Compound & Space group & Method & Remark & Energy of formation [eV/atom] \\
\hline
Ba2ZnCd3Al2Si2 & C2 & PET-OMAD-S (machine-learned potential) & - & -0.28 \\
bismuth scandate (BiScO3) & R-3 & LDA & - & -2.69 \\
KAgTe & P63/mmc & LAK & - & -0.78 \\
In5Al3N4Sb4 & R3m & PET-OMat-S (machine-learned potential) & - & -0.02 \\
AlB2-type yttrium diboride & P6/mmm & WC & - & -0.63 \\
Sc2N & P63mc & PET-OMat-S (machine-learned potential) & - & -1.30 \\
Y2Fe2Ga & Immm & r2SCAN & - & -0.15 \\
CdBe4S4Se & I-4m2 & PBEsol & - & -0.91 \\
BaHfSb2 & R-3m & RPA@r²SCAN & - & -0.86 \\
ZrTi2O & Cmmm & SevenNet-l3i5 (machine-learned potential) & - & -1.45 \\
MgHgSi2As4 & I-4 & PBEsol & - & -0.15 \\
InScGe2O7 & C2 & SCAN & doubtful: it includes the strain energy of another functional's geometry & -2.34 \\
MgTaN2 & I41/amd & SG4 & - & -1.17 \\
Li4OI2 & I4/mmm & PBEsol & - & -1.59 \\
RuTi2 & I4/mmm & TPSS & doubtful: it includes the strain energy of another functional's geometry & -0.52 \\
NbRu3 & P63/mmc & MS0 & doubtful: it includes the strain energy of another functional's geometry & -0.14 \\
Ta2TiNb3 & R-3m & WC & doubtful: it includes the strain energy of another functional's geometry & 0.12 \\
BaCaZn & I4mm & PBEsol+SOC & doubtful: it includes the strain energy of another functional's geometry & -0.11 \\
YAlF6 & Fm-3m & HSE06 & doubtful: it includes the strain energy of another functional's geometry & -4.06 \\
La2CuPtAu2Ge4 & C222 & PET-OMat-S (machine-learned potential) & - & -0.67 \\
Zn3NF3 & Pm-3m & r2SCAN & - & -1.67 \\
BeZn3S3Te & P3m1 & PBEsol & - & -0.67 \\
CsIrO2 & P-3m1 & HSE06 & - & -0.73 \\
La2Ag3Al & Cm & r2SCAN & - & -0.36 \\
BaB2C2 & I4/mcm & r2SCAN & - & -0.35 \\
CdSc4C2S & P-6m2 & vdW-DF-cx & doubtful: it includes the strain energy of another functional's geometry & -0.99 \\
AlGaO2Cl2 & Pmm2 & RPA@r²SCAN & - & -2.22 \\
AgGaGeSeS3 & P1 & PBEsol & - & -0.43 \\
SrPbFeNbO6 & F-43m & WC & not the ground state; doubtful: it includes the strain energy of another functional's geometry & -2.12 \\
CdHgMg5S7 & R3m & optB88-vdW & doubtful: it includes the strain energy of another functional's geometry & -1.28 \\
La3Y3Zn3AlIn2 & Imm2 & HSE06 & - & -0.47 \\
Sc3CdGa2 & P4/mmm & r²SCAN+D3(BJ) & - & -0.58 \\